DFT results

With r2SCAN+rVV10, we obtain for a Pbcn Hf<sub>0.5</sub>Zr<sub>0.5</sub>O<sub>2</sub> (011) slab in vacuum (5 cation layers) (hkl relative to a 4.9 Å × 5.7 Å × 5.2 Å cell, alternating Hf and Zr cation planes, unpassivated) (remark: not checked against measurements; it may have no barrier to the lower form; only metastable) a mean cation–O bond length for 2-coordinate O on the higher-vacuum-level side of 1.99 angstrom, a mean Bader charge q<sub>B</sub> of oxygen with 2 cation neighbours at the face where the vacuum level is higher of -1.27 e, a mean cation–O bond length for 3-coordinate O on the higher-vacuum-level side of 2.10 angstrom and a mean Bader charge q<sub>B</sub> of oxygen with 3 cation neighbours at the face where the vacuum level is higher of -1.29 e.
With r2SCAN+rVV10, we obtain for a slab model of the orthorhombic Pca21 HfO<sub>2</sub> (100) surface (free-standing, 4 cation layers) (polar axis [001], no adsorbates) (remark: not checked against measurements) a ⟨M–O⟩ bond length of 2-coordinated surface O atoms of 2.01 angstrom, a mean QTAIM charge of surface O with 2 nearest-neighbour cations of -1.27 e, a ⟨M–O⟩ bond length of 3-coordinated surface O atoms of 2.08 angstrom, a mean QTAIM charge of surface O with 3 nearest-neighbour cations of -1.31 e, a ⟨M–O⟩ bond length of 4-coordinated surface O atoms of 2.23 angstrom and a mean QTAIM charge of surface O with 4 nearest-neighbour cations of -1.33 e.